Formula	Symmetry	Case	Method	Remark	Result
H interstitial near the nitrided SiO2/4H-SiC interface on the polar faces	-	1.0 Å into the 4H-SiC from interface 1, the Si face, (0001), of 4H-SiC against nitrided SiO2, bonded to 1 C + 1 Si at charge +1, bonded to 2 Si at charge -1, Fermi level at the VBM of 4H-SiC, against H2 molecules	r2SCAN meta-GGA	one site in one model; not checked against measurements	formation energy, charge state +1 0.52 eV; formation energy, charge state 0 2.29 eV
bare Mo(110)	-	C atom (in C2H5; bonded to 3 H and C, and to Mo of the surface) of reacted EtI (split into C2H5 (on Mo) and I (on Mo)), coverage 0.89 per nm²	r²SCAN+rVV10	other products may be lower	minimum bond distance r_min(C–H) 1.09 Å; longest C–H bond length 1.15 Å; d_C-C 1.52 Å; r(C_ads–Mo_surf) 2.51 Å; height above the topmost non-hydrogen atom of the adsorbate-free surface 2.6 Å
reaction 2 Ru(chd)(CO)3(g) + 3/2 Si2H6(g) → Ru2Si3(s) + 2 C6H6(g) + 6 CO(g) + 13/2 H2(g)	-	chd: 1,3-cyclohexadiene	ωB97M-V with measured sublimation enthalpies and rev-vdW-DF2's formation energy of the solid	this method missed its lab check	ΔrH(298 K) -1.68 eV
amorphous In-Ga-Zn-O (In:Ga:Zn = 1:1:2)	-	Ga atom (bonded to 4 O at 1.81 to 1.94 Å), defect-free, melt-quenched sample 6	HSE06 on r²SCAN geometries	such values missed their lab check; a learned potential made the glass; the sign means little, as η is near 1	C_Q(⁷¹Ga) 21.8 MHz
hydroxylated bixbyite In2O3(111), with 3.4 bridging OH per nm²	-	etch step HCl(g) → Cl (on 1 In) + H (on 1 O) (HCl splitting its H-Cl bond, starting over In and O), 1.78 nm² supercell	r²SCAN+rVV10	charges from the smooth valence density	combined Bader charge of the atoms originally in the gas phase, with the products still adsorbed -0.03 e
SiCl4 on beta-Si3N4 (0001) having 6.0 NH2/nm² plus 6.0 NH/nm²	-	not dissociated, surface concentration 0.67E14 cm-2	CCSD(T)-corrected RPA+rSE//r²SCAN+rVV10	not checked against measurements; the cluster correction is less sure than usual	binding energy to the surface (negative if bound) -0.27 eV
3C-silicon carbide	-	In replacing Si, 1E20 defects/cc, defect charge -1, free-carrier scattering off	r²SCAN + T-matrix and Boltzmann transport	this method missed its lab check on dopants that give free carriers; may not be converged in the phonon mesh	phonon thermal conductivity at 300 K with the defect's mass mismatch but unchanged force constants 213 W/(m K)
hydrolytic Ge–Si cleavage facilitated by aqueous F⁻ in a GeH2(SiH3)-SiH3 cluster representing SiGe	-	adduct-free direct pathway, 1 M etchant, 3 added explicit waters	PBE0-D3(BJ)/SMD//B3LYP-D4	this method missed its lab check; the change with temperature is unreliable; rough, as its top isn't a saddle; ωB97M-V's barriers for Ge and SiGe are far above those from measured etch rates	base-10 logarithm of the per-bond Eyring rate in s⁻¹ at 80 °C and an etchant concentration of 1 mol L⁻¹ -14.3
hydroxylated monoclinic ZrO2(-111), with 4.5 bridging OH per nm², after replacing 4.5 OH per nm² by F	-	removal of one surface atom as ZrF4(g), surface unit cell of 1.33 nm²	rev-vdW-DF2//r²SCAN+rVV10	not checked against measurements; an upper bound	E_removal (easiest site found, any ligands from the surface) 7.22 eV
initially bare amorphous InGaZnO4, after replacing 0.9 O per nm² by 2 Cl each	-	reaction O(surface) + Cl2(g) → 2 Cl(surface) + 1/2 O2(g), 1.16 nm² cell	RPBE//r²SCAN+rVV10	not checked against measurements; one patch of a glass that a learned potential made	average ΔE of reaction over the coverage range from zero to the present coverage -1.71 eV
geminal-silanol-terminated α-quartz SiO2(0001) (9.7 OH nm⁻²)	-	etch step (*O)2SiF2 + HCl(g) + NH3(g) → (*O)SiClF2 + *OH + NH3(g) (HCl breaking the Si-O back bond, with NH3 as the proton's relay), 1.44 nm² supercell	r²SCAN+rVV10	-	vacuum-referenced highest occupied eigenvalue of the slab prior to the step -8.17 eV; E_LUMO (slab, before reaction, vs. vacuum) -1.95 eV; vacuum-referenced energy of the slab's highest occupied state after reaction and desorption of any volatile product -8.16 eV; E_LUMO of the reacted slab (E_vac = 0, any gas product removed) -1.90 eV
amorphous In-Ga-Zn-O (In:Ga:Zn = 1:4:1)	-	O atom (bonded to 2 Ga and 2 Zn; 2.92 Å from the defect) at interstitial H (charge +1; as a hydroxyl; nearest metals Ga at 2.3 Å, Zn at 2.5 Å, Ga at 2.5 Å, Ga at 2.5 Å and Zn at 2.8 Å)	r2SCAN meta-GGA	not checked against measurements; a learned potential made the glass; without the cell's charged background, about 0.2 eV higher per unit of positive charge; with the core hole its sign may differ	initial-state O 1s core-level binding energy shift relative to the O average in the defect-free film 0.66 eV; initial-state O 1s core-level binding energy shift relative to the same atom in the defect-free structure 0.11 eV
α-AlF3(01-12) at its fivefold site	-	reaction Al* + 3 F* + H(Me2amd)(g) → Al vacancy + AlF2(Me2amd)(g) + HF(g) (Me2amd = N,N'-dimethylacetamidinate) at a top Al atom (originally bonded to 5 F), 1.92 nm² cell	r²SCAN+rVV10	this method missed its lab check on which materials etch	overall reaction energy per removed atom 5.28 eV
gas-phase reaction SiPh(OMe)3 + H2O → SiPh(OH)(OMe)2 + MeOH	-	-	PBE0-D3(BJ)	-	transition-state imaginary wavenumber (magnitude) 773 1/cm; d(O-H) of the breaking bond in the transition state 1.292 Å; d(Si-O) of the breaking bond in the transition state 1.856 Å; d(O-H) of the forming bond in the transition state 1.122 Å; d(Si-O) of the forming bond in the transition state 1.879 Å
ZrSi	Cmcm	off-center Cl on Zr's site	LAK + defect scattering theory	not checked against measurements	average residual resistivity per at.% over crystal directions, dilute limit 60.8 μΩ cm per at.%
magnesium aluminum oxide spinel	-	C replacing Al	DD-RSH-CAM	the host's gap may be too wide; this method missed its lab check	(1+/0) CTL above the VBM 5.91 eV; donor ionization energy (1+/0) 3.32 eV; acceptor ionization energy (0/1-) 6.39 eV; (0/1-) CTL below the CBM 2.85 eV